Computed values

LAK on r²SCAN+rVV10 geometries run on 2H-WS2 (P63/mmc) with Sb on 2.08% of the S sites (7.7×10²⁰ cm⁻³), bulk layered crystal, periodic array of neutral dopants, at the undoped r2SCAN+rVV10 lattice, no spin-orbit coupling (remark: the same calculation in HSE06 missed its lab check) finished: optical mass m_opt of the pristine host in the rigid-band approximation (RBA) at equivalent hole doping = 0.776 m₀, bare plasma energy for the same number of holes in the rigid bands of the undoped host = 1.17 eV
rev-vdW-DF2 run on Ru(0001) covered by a quarter monolayer of hcp-hollow O in a (2×2) structure, band of the Hf-Cl stretch of Cl bonded to Hf (one mode per cell) at the reacting site after the step HfCl4 → HfCl3* + Cl*, 1.0 nm² cell (remark: the product may have lower forms) finished: mean length of the bonds involved in the stretch = 2.357 Å
CCSD(T)//ωB97X-D3(BJ) run on gas-phase dissociative ionization e⁻ + ScPhCl2 → ScPhCl + Cl⁺ + 2 e⁻ (remark: not checked against measurements) finished: E_th (thermochemical, 0 K) = 18.27 eV
r2SCAN meta-GGA run on Hf0.75Zr0.25O2 in the tetragonal P42/nmc structure with Mg replacing 3.12% of the cations, charge-balanced by vacancies on 1.56% of the O sites, stress-free, one quasi-random Hf23Zr8MgO63 cell (remark: the same calculation in r2SCAN+rVV10 missed its lab check; functionals disagree widely) finished: average low-frequency dielectric constant at constant strain = 94.1, lowest eigenvalue of the clamped static dielectric tensor = 18.8, intermediate principal value of the clamped static dielectric tensor = 112.5, largest principal static relative permittivity ε^S = 151.1